ordered Ga0.25Al0.75P0.25Sb0.25As0.5 (space group #38), +3.6% biaxial strain in the (001) plane by PBE -> unit cell dimension a 4.246 angstrom, cell parameter along the b axis 8.507 angstrom, lattice parameter c 11.18 angstrom, crystallographic density Dx 3.729 g/cm3, mean distance to the closest neighbouring atom 2.495 angstrom, shortest Al–X distance (X in the first shell) 2.445 angstrom
Al2PBi (space group #166), -1.2% biaxial strain in the (0001) plane by PBEsol -> unit cell dimension a 3.646 angstrom, lattice parameter c 21.13 angstrom, crystallographic density Dx 6.020 g/cm3, mean distance to the closest neighbouring atom 2.635 angstrom, shortest Bi–X distance (X in the first shell) 3.012 angstrom, longest Bi bond length in the first coordination shell 3.012 angstrom
MgSiO3 (space group #161), +1.5% uniaxial strain along [0001] by PBE -> unit cell dimension a 4.866 angstrom, lattice parameter c 12.76 angstrom, crystallographic density Dx 3.824 g/cm3, mean distance to the closest neighbouring atom 1.820 angstrom, shortest Mg–X distance (X in the first shell) 2.017 angstrom, longest Mg bond length in the first coordination shell 2.130 angstrom; vs observed: unstrained MgSiO3 (enstatite, Pbca): density 3.21 g/cm³ (theoretical density)
cubic Y2O3 (space group Ia-3) by PBEsol -> unit cell dimension a 10.54 angstrom, crystallographic density Dx 5.121 g/cm3, mean distance to the closest neighbouring atom 2.240 angstrom, minimum nearest-neighbour distance for Y 2.237 angstrom; vs observed: a = 10.603 Å (cubic), density 5.01 g/cm³ (cubic, Mn2O3 type, X-ray cell dimensions)
Ca2MnFeSi2 (space group #115) by PBEsol -> unit cell dimension a 3.875 angstrom, lattice parameter c 7.486 angstrom, crystallographic density Dx 3.650 g/cm3, mean distance to the closest neighbouring atom 2.547 angstrom, shortest Ca–X distance (X in the first shell) 2.962 angstrom, longest Ca bond length in the first coordination shell 3.112 angstrom
ordered Ga0.5Al0.5N (space group #156), +2% biaxial strain in the (0001) plane by PBEsol -> unit cell dimension a 3.211 angstrom, lattice parameter c 5.047 angstrom, crystallographic density Dx 4.596 g/cm3, mean distance to the closest neighbouring atom 1.925 angstrom, shortest Ga–X distance (X in the first shell) 1.957 angstrom, longest Ga bond length in the first coordination shell 1.968 angstrom
SnGeSi (space group #156) by PBEsol -> unit cell dimension a 4.142 angstrom, lattice parameter c 20.55 angstrom, crystallographic density Dx 4.773 g/cm3, mean distance to the closest neighbouring atom 2.487 angstrom
Zr2CN (space group #2) by PBE -> unit cell dimension a 3.293 angstrom, cell parameter along the b axis 5.700 angstrom, lattice parameter c 5.701 angstrom, crystallographic density Dx 6.861 g/cm3, mean distance to the closest neighbouring atom 2.311 angstrom
LaScIn6 (space group #123) by PBEsol -> unit cell dimension a 4.600 angstrom, lattice parameter c 9.113 angstrom, crystallographic density Dx 7.517 g/cm3, mean distance to the closest neighbouring atom 3.176 angstrom, shortest In–X distance (X in the first shell) 3.151 angstrom, longest In bond length in the first coordination shell 3.326 angstrom
VCl2 (space group #12), -3% biaxial strain in the (001) plane by PBE+D3(BJ) -> unit cell dimension a 5.651 angstrom, cell parameter along the b axis 3.473 angstrom, lattice parameter c 5.962 angstrom, crystallographic density Dx 3.461 g/cm3, mean distance to the closest neighbouring atom 2.430 angstrom, shortest V–X distance (X in the first shell) 2.430 angstrom; vs observed: unstrained VCl2 (hexagonal, P-3m1): density 3.09 g/cm³
Ta3TiC4 (space group #47), -1.5% uniaxial strain along [010] by PBE -> unit cell dimension a 3.150 angstrom, cell parameter along the b axis 4.385 angstrom, lattice parameter c 6.297 angstrom, crystallographic density Dx 12.19 g/cm3, mean distance to the closest neighbouring atom 2.193 angstrom, shortest C–X distance (X in the first shell) 2.193 angstrom
HfAg5Sn2 (space group #25), +2% biaxial strain in the (100) plane by r2SCAN -> unit cell dimension a 4.621 angstrom, cell parameter along the b axis 6.009 angstrom, lattice parameter c 5.724 angstrom, crystallographic density Dx 9.981 g/cm3, mean distance to the closest neighbouring atom 2.914 angstrom, shortest Hf–X distance (X in the first shell) 2.942 angstrom
Ga2Al4N3Sb3 (space group #156), at 0.5 GPa by r2SCAN+rVV10 -> unit cell dimension a 3.117 angstrom, lattice parameter c 24.80 angstrom, crystallographic density Dx 5.210 g/cm3, mean distance to the closest neighbouring atom 2.204 angstrom, shortest N–X distance (X in the first shell) 1.869 angstrom, longest N bond length in the first coordination shell 2.080 angstrom
InGaNAs (space group Pm) by PBEsol -> unit cell dimension a 6.078 angstrom, cell parameter along the b axis 3.660 angstrom, lattice parameter c 6.671 angstrom, crystallographic density Dx 6.120 g/cm3, mean distance to the closest neighbouring atom 2.144 angstrom, angle β between the conventional lattice vectors a and c 90.80 deg
beta-Si3N4, -1.5% biaxial strain in the (0001) plane by PBE -> unit cell dimension a 7.546 angstrom, lattice parameter c 2.945 angstrom, crystallographic density Dx 3.209 g/cm3, mean distance to the closest neighbouring atom 1.726 angstrom, shortest N–X distance (X in the first shell) 1.723 angstrom, longest N bond length in the first coordination shell 1.741 angstrom; vs observed: unstrained Si3N4 (β, P63/m): a = 7.607, c = 2.911 Å (ceramic, sintered with BeO and MgO additions, X-ray diffraction), density 3.2 g/cm³ (whisker)
ordered Mg0.1Cd0.1Zn0.8Se (space group #156) by r2SCAN -> unit cell dimension a 4.047 angstrom, lattice parameter c 33.37 angstrom, crystallographic density Dx 5.085 g/cm3, mean distance to the closest neighbouring atom 2.468 angstrom, shortest Se–X distance (X in the first shell) 2.446 angstrom, longest Se bond length in the first coordination shell 2.644 angstrom
In2Ga2P3As (space group Pmm2), +1% uniaxial strain along [100] by PBEsol -> unit cell dimension a 4.060 angstrom, cell parameter along the b axis 8.067 angstrom, lattice parameter c 5.713 angstrom, crystallographic density Dx 4.765 g/cm3, mean distance to the closest neighbouring atom 2.431 angstrom, shortest Ga–X distance (X in the first shell) 2.374 angstrom
Y2ZrO5 (space group #62), +3% uniaxial strain along [001] by PBEsol -> unit cell dimension a 10.53 angstrom, cell parameter along the b axis 3.666 angstrom, lattice parameter c 11.77 angstrom, crystallographic density Dx 5.102 g/cm3, mean distance to the closest neighbouring atom 2.121 angstrom, shortest O–X distance (X in the first shell) 1.951 angstrom
TaVO5 (space group #11), at 5 GPa by r2SCAN -> unit cell dimension a 3.863 angstrom, cell parameter along the b axis 3.693 angstrom, lattice parameter c 12.32 angstrom, crystallographic density Dx 5.895 g/cm3, mean distance to the closest neighbouring atom 1.799 angstrom, shortest V–X distance (X in the first shell) 1.600 angstrom
ReMoS2Te2 (space group P3m1), -0.8% biaxial strain in the (0001) plane by PBE+D3(BJ) -> unit cell dimension a 3.250 angstrom, lattice parameter c 12.90 angstrom, crystallographic density Dx 8.464 g/cm3, mean distance to the closest neighbouring atom 2.500 angstrom, shortest S–X distance (X in the first shell) 2.359 angstrom, longest S bond length in the first coordination shell 2.401 angstrom
perovskite Ti3AlN by PBEsol -> unit cell dimension a 4.087 angstrom, crystallographic density Dx 4.490 g/cm3, mean distance to the closest neighbouring atom 2.213 angstrom, shortest Al–X distance (X in the first shell) 2.890 angstrom, longest Al bond length in the first coordination shell 2.890 angstrom; vs observed: a = 4.112 Å (cubic)
ordered W0.375Mo0.625N (space group #8) by r2SCAN -> unit cell dimension a 9.991 angstrom, cell parameter along the b axis 5.753 angstrom, lattice parameter c 5.660 angstrom, crystallographic density Dx 11.67 g/cm3, mean distance to the closest neighbouring atom 2.155 angstrom, angle β between the conventional lattice vectors a and c 90.05 deg
K2Li3GaO4 (space group P21/c), +1.6% biaxial strain in the (001) plane by PBE -> unit cell dimension a 5.682 angstrom, cell parameter along the b axis 9.051 angstrom, lattice parameter c 10.99 angstrom, crystallographic density Dx 2.954 g/cm3, mean distance to the closest neighbouring atom 2.078 angstrom, shortest K–X distance (X in the first shell) 2.731 angstrom
MnFePtCo (space group #99), -4.5% uniaxial strain along [001] by PBEsol -> unit cell dimension a 2.893 angstrom, lattice parameter c 6.004 angstrom, crystallographic density Dx 12.06 g/cm3, mean distance to the closest neighbouring atom 2.489 angstrom, shortest Pt–X distance (X in the first shell) 2.628 angstrom, longest Pt bond length in the first coordination shell 3.054 angstrom